CoPd3 (space group P4/mmm), 4 GPa; r²SCAN; magnetization M: 0.77 μB per atom [lab value: CoPd3 (phase not stated) at ambient pressure: saturation moment per atom = 0.84 μB]
BaMn2As2 (space group I4/mmm), antiferromagnetic order between adjacent (100) planes; AM05; magnetization M: 0.00 μB per atom
FeCd13 (space group C2/m), uniaxial [010] strain of -1.5%; GGA-PBEsol (remark: doubtful); magnetization M: 0.13 μB per atom
FeSb (space group P63/mmc); r²SCAN; magnetization M: 1.15 μB per atom